Compound	Symmetry	Functional	Electronic DOS in a window of about ±0.2 eV centered on the Fermi energy [states/eV per atom]	⟨v$_{F}$⟩ [10⁵ m/s]
cubic Li	Im$\bar{3}$m	optB88-vdW	0.474	8.421